Computed values

Compound  Case  Theory  Remark  Core-level Hf 4f7/2 binding-energy shift (relative to the substrate's own line) [eV]
bare m-HfO₂(001) surface  surface Hf atom (bonded to 5 O, and to F of the adsorbate; 0.9 Å below the adsorbate-free surface's top heavy atom) beside intact adsorbed CHF3, 0.95 nm⁻² coverage  PBEsol ΔSCF on r²SCAN+rVV10 geometries  its lab check passed, but had no case like this; the surface is metastable, as it has a lower form; a bond of the surface opens; less sure for a transition metal in a compound  -0.06